Calculated properties

Within DFT-PBEsol, In$_4$Bi in No. 164 is found to have a formation energy of 0.02 eV/atom.
Hg$_7$STe$_6$ in No. 166 was studied in DFT-PBEsol, where its formation energy equals -0.06 eV/atom.
CsGeTlCl$_6$ in No. 149 was studied in DFT-r2SCAN, where its formation energy equals -1.21 eV/atom.
Within DFT-r2SCAN, Ca2ZrO4 in Pbam is found to have a formation energy of -3.50 eV/atom.
MgRh$_2$PtB in No. 123 was studied in TM, where its formation energy equals -0.42 eV/atom.
Within DFT-r2SCAN, SrHfAu$_2$Ga$_2$ in No. 187 is found to have a formation energy of -0.69 eV/atom.
InBN$_2$ in No. 115 was studied in PBEsol+D3, where its formation energy equals -0.16 eV/atom.
orthorhombic WB was studied in RPA@r2SCAN (remark: doubtful: it includes the strain energy of another functional's geometry), where its formation energy equals -0.35 eV/atom. Experimentally, WB (tetragonal, I41/amd) has a formation enthalpy of -66.1 kJ/mol, or -0.343 eV/atom (298 K).
CaZn$_3$Al$_4$ in No. 123 was studied in r2SCAN+SOC, where its formation energy equals -0.20 eV/atom.
Within DFT-r2SCAN, Ta$_2$PtTi$_3$ in No. 166 is found to have a formation energy of -0.37 eV/atom.
Within DFT-r2SCAN, Rb$_3$K$_2$AgBi$_2$ in No. 166 is found to have a formation energy of -0.47 eV/atom.
Pb2SnSeS2 in C2/c was studied in DFT-PBEsol, where its formation energy equals -0.51 eV/atom.
Hf$_8$Ir$_2$AgAu in No. 139 was studied in PET-MAD-S 1.6 (machine-learned potential), where its formation energy equals -0.48 eV/atom.
Ga$_7$P$_2$As$_2$Sb$_3$ in No. 160 was studied in PBEsol+D3, where its formation energy equals -0.20 eV/atom.
Within PET-MAD-S 1.6 (machine-learned potential), Ag$_2$CdSnTe$_3$Se in No. 8 is found to have a formation energy of -0.31 eV/atom.
Within WC, Li$_2$RhSb in No. 216 is found to have a formation energy of -0.55 eV/atom.
Y$_3$GaAlN$_5$ in No. 107 was studied in DFT-HSE06, where its formation energy equals -1.09 eV/atom.
Within vdW-DF2, Ba$_2$LaTaSe$_6$ in No. 148 is found to have a formation energy of -1.63 eV/atom.
AuAsS$_2$ in No. 6 was studied in r2SCAN+D4, where its formation energy equals -0.05 eV/atom.
ordered Mg$_{0.2}$Cd$_{0.4}$Zn$_{0.4}$O in No. 160 was studied in SevenNet-l3i5 (machine-learned potential), where its formation energy equals -1.45 eV/atom.
Pt$_2$CuGa in No. 47 was studied in MACE-MPA-0 (machine-learned potential), where its formation energy equals -0.45 eV/atom.
Within TPSS, Mg6AgGa2 in P-62m (remark: doubtful: it includes the strain energy of another functional's geometry) is found to have a formation energy of -0.15 eV/atom.
Within N12, Pd$_9$Ag$_2$Au in No. 164 is found to have a formation energy of -0.05 eV/atom.
Within BEEF-vdW, CrMoPd$_8$ in No. 83 (remark: not the ground state) is found to have a formation energy of -0.06 eV/atom.
PtPd in No. 141 was studied in SOGGA, where its formation energy equals -0.03 eV/atom.
Within PET-MAD-S 1.6 (machine-learned potential), ordered In$_{1.5}$Al$_{2.5}$P$_3$Bi in No. 160 is found to have a formation energy of -0.35 eV/atom.
BaLaPd$_2$Sb$_2$ in No. 164 was studied in vdW-DF3-opt1, where its formation energy equals -1.05 eV/atom.
Within RPA@r2SCAN, Ta5Pt in C2/m is found to have a formation energy of -0.28 eV/atom.
Within DFT-r2SCAN, La$_2$RuGaSb in No. 123 is found to have a formation energy of -0.79 eV/atom.
Ru$_3$Ga in No. 139 was studied in DFT (LDA), where its formation energy equals 0.02 eV/atom.
SrMgSi3 in I-4m2 was studied in BEEF-vdW, where its formation energy equals -0.11 eV/atom.
Within optPBE-vdW, NaAuICl in R3m is found to have a formation energy of -1.00 eV/atom.